Calculated properties

| compound | case | method | remark | result |
|---|---|---|---|---|
| CHCHCHCC* → CCHCHCC* + H* on Ir(100) | - | harmonic transition-state theory on optB88-vdW//rev-vdW-DF2 | the same calculation in rev-vdW-DF2 missed its lab check on barriers | log10(k_1/s⁻¹), forward step, T = 200 °C 3.4; log10(k_1/s⁻¹), forward step, T = 300 °C 5.3; log10(k_1/s⁻¹), forward step, T = 400 °C 6.7; log10 of the reverse rate constant in s⁻¹ at 300 °C, per site at unit coverages 6.3 |
| reaction RhO(hfac)* → Rh(hfac)* + O* on the rhodium (211) surface | hfac: hexafluoroacetylacetonate | harmonic transition-state theory on optB88-vdW//rev-vdW-DF2 | the same calculation in rev-vdW-DF2 missed its lab check on barriers | log10(k_1/s⁻¹), forward step, T = 200 °C 9.2; log10(k_1/s⁻¹), forward step, T = 300 °C 10.0; log10(k_1/s⁻¹), forward step, T = 400 °C 10.5; log10 of the reverse rate constant in s⁻¹ at 300 °C, per site at unit coverages 9.5 |
| reaction Ru(EtCp)(dmpd)* → Ru(CH3C(CH2)CHC(CH2)CH2)(EtCp)* + H* on Ru(10-15) precovered with 5.9 O per nm² | 1.69 nm² cell, dmpd: 2,4-dimethylpentadienyl | harmonic transition-state theory on rev-vdW-DF2 | this method missed its lab check on clean surfaces' barriers; the layer rearranges into a higher form than its reference, and a lower one may exist; the search may have missed a lower arrangement of the layer; may be too fast, as any rise to the separated fragments isn't counted | log10(k_1/s⁻¹), forward step, T = 200 °C 3.5; log10(k_1/s⁻¹), forward step, T = 300 °C 5.1; log10(k_1/s⁻¹), forward step, T = 400 °C 6.2 |
| SiI3OCH3(ads) → SiI2OCH3(ads) + I(ads) on Si-terminated NbSi2(10-12) | - | harmonic transition-state theory on RPBE//rev-vdW-DF2 | further bonds break past the saddle; the reactant is unbound in this method, so this means little | log10(k_1/s⁻¹), forward step, T = 200 °C 11.0; log10(k_1/s⁻¹), forward step, T = 300 °C 11.3; log10(k_1/s⁻¹), forward step, T = 400 °C 11.6 |
| reaction Mo(C6H6)2* + O* → Mo(C6H6)* + cyclo[CH(O)CHCHCHCHCH]* on Mo(111) | - | harmonic transition-state theory on optB88-vdW//rev-vdW-DF2 | the same calculation in rev-vdW-DF2 missed its lab check on barriers; the path may rise further; only an estimate, as no saddle converged | log10 of the forward rate constant in site⁻¹ s⁻¹ at 200 °C and unit coverages 4.1; log10 of the forward rate constant in site⁻¹ s⁻¹ at 300 °C and unit coverages 5.6; log10 of the forward rate constant in site⁻¹ s⁻¹ at 400 °C and unit coverages 6.6; log10 of the reverse rate constant in s⁻¹ at 300 °C, per site at unit coverages -19.0 |
| reaction Hf(NH2)Cp2Cl* → HfCp2(NH)Cl* + H* on Hf/N-terminated HfN(100) | - | harmonic transition-state theory on optB88-vdW//rev-vdW-DF2 | the same calculation in rev-vdW-DF2 missed its lab check on barriers | log10(k_1/s⁻¹), forward step, T = 200 °C -2.3; log10(k_1/s⁻¹), forward step, T = 300 °C 0.4; log10(k_1/s⁻¹), forward step, T = 400 °C 2.3; log10 of the reverse rate constant in s⁻¹ at 300 °C, per site at unit coverages -1.9 |
| formation of CH3* and SiBr2* from SiBr2CH3* on (10-11)-oriented hexagonal MoSi2 with a terminating Si layer | - | harmonic transition-state theory on rev-vdW-DF2 | this method missed its lab check on barriers; only an estimate, as no saddle converged | log10(k_1/s⁻¹), forward step, T = 200 °C 6.4; log10(k_1/s⁻¹), forward step, T = 300 °C 7.4; log10(k_1/s⁻¹), forward step, T = 400 °C 8.2; log10 of the reverse rate constant in s⁻¹ at 300 °C, per site at unit coverages 3.1 |
| the reaction RuCl2(CO)3* + AlCl2* → RuCl(CO)3* + AlCl3* on Al/Ru-terminated RuAl(110) | - | harmonic transition-state theory on rev-vdW-DF2 | this method missed its lab check on barriers; the saddle has no imaginary mode on a rigid slab | log10 of the forward rate constant in site⁻¹ s⁻¹ at 200 °C and unit coverages 9.4; log10 of the forward rate constant in site⁻¹ s⁻¹ at 300 °C and unit coverages 10.0; log10 of the forward rate constant in site⁻¹ s⁻¹ at 400 °C and unit coverages 10.3; log10 of the reverse rate constant in s⁻¹ at 300 °C, per site at unit coverages 4.1 |
| reaction Ni(CO)4* → Ni(CO)3* + CO* on Ni/Si-terminated NiSi(111) precovered with 6.9 CO per nm² | 1.16 nm² surface supercell | harmonic transition-state theory on r2SCAN+rVV10//rev-vdW-DF2 | the same calculation in rev-vdW-DF2 missed its lab check on clean surfaces' barriers; the surface itself rearranges; the layer rearranges into a higher form than its reference, and a lower one may exist; may be too fast, as any rise to the separated fragments isn't counted | log10(k_1/s⁻¹), forward step, T = 200 °C 7.8; log10(k_1/s⁻¹), forward step, T = 300 °C 8.1; log10(k_1/s⁻¹), forward step, T = 400 °C 8.4; log₁₀ of the reaction probability per gas-surface collision at 300 °C, without blocking by the layer -4.0 |
| *Si2H6 → *SiH3SiH2 + *H on the Si/Ti-terminated Ti5Si3(0001) facet | - | harmonic transition-state theory on rev-vdW-DF2 | this method missed its lab check on barriers; the program warned about an electronic state; the barrier may be too low, as DFT didn't follow the whole path; it probably has a faster way to split | log10(k_1/s⁻¹), forward step, T = 200 °C 10.4; log10(k_1/s⁻¹), forward step, T = 300 °C 10.9; log10(k_1/s⁻¹), forward step, T = 400 °C 11.2; log10 of the reverse rate constant in s⁻¹ at 300 °C, per site at unit coverages -0.6; log10 of the reactive uptake coefficient per gas-surface collision at T = 300 °C 0.0 |
| reaction Ti(CH3CH(CH3)O)4* → Ti(CH3CH(CH3)O)3(CH3C(CH3)O)* + H* on Si-terminated C54-TiSi2(111) | - | harmonic transition-state theory on r2SCAN+rVV10//rev-vdW-DF2 | the same calculation in rev-vdW-DF2 missed its lab check on barriers; DFT didn't follow the whole path | log10(k_1/s⁻¹), forward step, T = 200 °C 1.2; log10(k_1/s⁻¹), forward step, T = 300 °C 3.1; log10(k_1/s⁻¹), forward step, T = 400 °C 4.5 |
| reaction Al(CH3CH(CH2)CH3)2Cl* → Al(CH3CH(CH2)CH3)2* + Cl* on Al/Cu-terminated θ-CuAl2(101) | - | harmonic transition-state theory on r2SCAN+rVV10//rev-vdW-DF2 | the same calculation in rev-vdW-DF2 missed its lab check on barriers | log10(k_1/s⁻¹), forward step, T = 200 °C 12.5; log10(k_1/s⁻¹), forward step, T = 300 °C 12.6; log10(k_1/s⁻¹), forward step, T = 400 °C 12.7; log10 of the reverse rate constant in s⁻¹ at 300 °C, per site at unit coverages 12.0; log10 of the reactive uptake coefficient per gas-surface collision at T = 300 °C 0.0 |
| dissociation of adsorbed SiH3CH3 into adsorbed SiH2CH3 and adsorbed H on the Si-terminated (111) surface of CoSi2 precovered with 3.4 ethylcyclopentadienyl (EtCp) per nm² | 1.49 nm² surface supercell | harmonic transition-state theory on r2SCAN+rVV10//rev-vdW-DF2 | the same calculation in rev-vdW-DF2 missed its lab check on clean surfaces' barriers; the layer has a lower arrangement that the search missed; the barrier may be too high, as the path starts above the reactants' lowest state | log10(k_1/s⁻¹), forward step, T = 200 °C -3.3; log10(k_1/s⁻¹), forward step, T = 300 °C -0.8; log10(k_1/s⁻¹), forward step, T = 400 °C 1.0; log₁₀ of the reaction probability per gas-surface collision at 300 °C, without blocking by the layer -13.2 |
| reaction TaCp(NH)(CO)2* → TaCp(CO)2* + NH* on N-terminated ε-TaN(10-11) | - | harmonic transition-state theory on optB88-vdW//rev-vdW-DF2 | the same calculation in rev-vdW-DF2 missed its lab check on barriers; the barrier may be far too high, as the path may not begin at the reactant's lowest pose; only an estimate, as no saddle converged | log10(k_1/s⁻¹), forward step, T = 200 °C 5.7; log10(k_1/s⁻¹), forward step, T = 300 °C 7.0; log10(k_1/s⁻¹), forward step, T = 400 °C 7.9 |
| CH2C(O)CHCC(ads) → CH2CCHCC(ads) + O(ads) on Al-terminated NiAl(100) | - | harmonic transition-state theory on rev-vdW-DF2 | this method missed its lab check on barriers; no saddle was found on the path | log10(k_1/s⁻¹), forward step, T = 200 °C 5.1; log10(k_1/s⁻¹), forward step, T = 300 °C 6.6; log10(k_1/s⁻¹), forward step, T = 400 °C 7.8; log10 of the reverse rate constant in s⁻¹ at 300 °C, per site at unit coverages 4.1 |
| reaction Pt(CH3)3(Cp)* → Pt(CH3)2(Cp)* + CH3* on Si-terminated PtSi(011) (axes b < a < c) precovered with 17.7 Pt per nm² | 1.58 nm² surface supercell | harmonic transition-state theory on r2SCAN+rVV10//rev-vdW-DF2 | the same calculation in rev-vdW-DF2 missed its lab check on clean surfaces' barriers; an adsorbed state may be short-lived; the barrier may be far too high, as the path may not begin at the reactant's lowest pose; may be too fast, as any rise to the separated fragments isn't counted | log10(k_1/s⁻¹), forward step, T = 200 °C 4.2; log10(k_1/s⁻¹), forward step, T = 300 °C 5.9; log10(k_1/s⁻¹), forward step, T = 400 °C 7.1 |
| elementary step SiCl2CH3(ad) → CH3(ad) + SiCl2(ad) on HfSi(210) terminated by Si atoms (axis order b < c < a) | - | harmonic transition-state theory on RPBE//rev-vdW-DF2 | - | log10(k_1/s⁻¹), forward step, T = 200 °C -0.6; log10(k_1/s⁻¹), forward step, T = 300 °C 1.8; log10(k_1/s⁻¹), forward step, T = 400 °C 3.5; log10 of the reverse rate constant in s⁻¹ at 300 °C, per site at unit coverages 11.6 |
| reaction SiH3N(CH3)2* → N(CH3)2* + SiH3* on Si-terminated NiSi2(111) precovered with 3.5 N(CH3)2 per nm² | 1.15 nm² surface supercell | harmonic transition-state theory on optB88-vdW//rev-vdW-DF2 | the same calculation in rev-vdW-DF2 missed its lab check on clean surfaces' barriers; the layer rearranges into a higher form than its reference, and a lower one may exist; may be too fast, as any rise to the separated fragments isn't counted | log10(k_1/s⁻¹), forward step, T = 200 °C -7.0; log10(k_1/s⁻¹), forward step, T = 300 °C -4.2; log10(k_1/s⁻¹), forward step, T = 400 °C -2.1; log₁₀ of the reaction probability per gas-surface collision at 300 °C, without blocking by the layer -15.0 |
| HCOOH* → COOH* + H* on Pt(111) | - | harmonic transition-state theory on r2SCAN+rVV10//rev-vdW-DF2 | the same calculation in rev-vdW-DF2 missed its lab check on barriers | log10(k_1/s⁻¹), forward step, T = 200 °C 6.9; log10(k_1/s⁻¹), forward step, T = 300 °C 8.0; log10(k_1/s⁻¹), forward step, T = 400 °C 8.7; log10 of the reverse rate constant in s⁻¹ at 300 °C, per site at unit coverages 1.7; log10 of the reactive uptake coefficient per gas-surface collision at T = 300 °C -1.5 |
| isomerization of adsorbed cyclo[C(CH3)N(CH3)SiHN(CH3)] to adsorbed SiHN(C(CH3)(NCH3))(CH3) on the (111) facet of Ni | - | harmonic transition-state theory on RPBE//rev-vdW-DF2 | a lower path, on which other bonds change too, may exist | log10(k_1/s⁻¹), forward step, T = 200 °C 9.5; log10(k_1/s⁻¹), forward step, T = 300 °C 10.1; log10(k_1/s⁻¹), forward step, T = 400 °C 10.5; base-10 logarithm of the reverse reaction rate constant in s⁻¹ at 300 °C 5.4 |